According to HSE06, IrV$_2$C [R3m] (uniaxial strain ε = +0.5% along [11$\bar{2}$0]) (remark: without LO-TO splitting) has a highest optical phonon frequency at Γ of 757 1/cm. At the r²SCAN level, Cs3RbSe2 [P-4m2] (on the lattice of Cs3RbTe2) (remark: without LO-TO splitting) shows a highest optical phonon frequency at Γ of 85 1/cm. According to PBEsol, Zn$_2$RhGd$_3$ [P4/mmm] (remark: without LO-TO splitting) has a highest optical phonon frequency at Γ of 140 1/cm. According to r²SCAN, B$_2$Ga$_2$Al$_3$Sb$_7$ [R3m] (remark: without LO-TO splitting) has a highest optical phonon frequency at Γ of 534 1/cm. At the vdW-DF3-opt1 level, AlMo [Fd$\bar{3}$m] (remark: without LO-TO splitting) shows a highest optical phonon frequency at Γ of 352 1/cm. According to PBEsol, thortveitite-type Sc2Ge2O7 [C2/m] (+0.75% biaxial strain in the (100) plane) (remark: without LO-TO splitting) has a highest optical phonon frequency at Γ of 988 1/cm. At the HSE06 level, In2GaN2As [P3m1] (remark: without LO-TO splitting) shows a highest optical phonon frequency at Γ of 607 1/cm. According to PBEsol, SnPbGe3Si3 [Pm] (+0.8% biaxial strain in the (001) plane) (remark: without LO-TO splitting) has a highest optical phonon frequency at Γ of 349 1/cm. At the LDA level, C54 Al$_2$Ru (uniaxial strain ∥ [010]: +1.5%, transverse dimensions constant) (remark: without LO-TO splitting) shows a highest optical phonon frequency at Γ of 472 1/cm. According to PBEsol, MgRbN$_3$O$_6$ [R3] (remark: without LO-TO splitting) has a highest optical phonon frequency at Γ of 1386 1/cm. According to SG4, Al$_4$GaN$_2$P$_3$ [I$\bar{4}$m2] ((001) plane strained biaxially by -0.8%) (remark: without LO-TO splitting) has a highest optical phonon frequency at Γ of 580 1/cm. According to EAM (force field), MoW$_4$Ta$_3$ [Pmm2] (remark: without LO-TO splitting) has a highest optical phonon frequency at Γ of 293 1/cm. According to AM05, Tl$_4$SbBi$_3$ [P$\bar{4}$3m] (remark: without LO-TO splitting) has a highest optical phonon frequency at Γ of 130 1/cm. According to r2SCAN+rVV10, ordered ZnSe$_{0.75}$Te$_{0.25}$ [Pmm2] (+1.8% shear deformation between [100] and [001]) (remark: without LO-TO splitting) has a highest optical phonon frequency at Γ of 240 1/cm. At the PET-MAD-S 1.6 (machine-learned potential) level, Hg3Zn5S7Se [P3m1] (remark: without LO-TO splitting) shows a highest optical phonon frequency at Γ of 330 1/cm. At the SevenNet-l3i5 (machine-learned potential) level, ordered BeS$_{0.2}$Te$_{0.8}$ [R3m] ((10$\bar{1}$0) plane strained biaxially by -1%) (remark: without LO-TO splitting) shows a highest optical phonon frequency at Γ of 536 1/cm. At the optPBE-vdW level, GaSbSSe$_2$ [P3m1] (remark: without LO-TO splitting) shows a highest optical phonon frequency at Γ of 225 1/cm. At the PET-MAD-S 1.6 (machine-learned potential) level, ordered In$_{0.25}$Al$_{0.75}$P$_{0.75}$As$_{0.25}$ [P3m1] (in the unit cell of InGa$_3$P$_3$As) (remark: without LO-TO splitting) shows a highest optical phonon frequency at Γ of 462 1/cm. At the SevenNet-0 (machine-learned potential) level, Pd$_2$La$_2$PAsO$_2$ [P4mm] (remark: doubtful: it relaxed to a cell whose proportions differ from the given one's by over 8%; without LO-TO splitting) shows a highest optical phonon frequency at Γ of 444 1/cm. At the r²SCAN level, Mo$_2$Sn$_2$CGe$_3$ [Pmm2] (remark: doubtful: it relaxed to a cell whose proportions differ from the given one's by over 8%; without LO-TO splitting) shows a highest optical phonon frequency at Γ of 605 1/cm. According to PBEsol, FrScO2 [P63/mmc] (remark: without LO-TO splitting) has a highest optical phonon frequency at Γ of 538 1/cm. At the MACE-MPA-0 (machine-learned potential) level, InTl$_2$Rb$_3$O$_6$ [C2/m] (remark: without LO-TO splitting) shows a highest optical phonon frequency at Γ of 399 1/cm. According to PET-OMAD-S (machine-learned potential), ordered MgPbS$_{0.5}$Se$_{1.5}$ [P3m1] (remark: without LO-TO splitting) has a highest optical phonon frequency at Γ of 326 1/cm. According to AM05, La3FeBi [R3m] (remark: without LO-TO splitting) has a highest optical phonon frequency at Γ of 146 1/cm.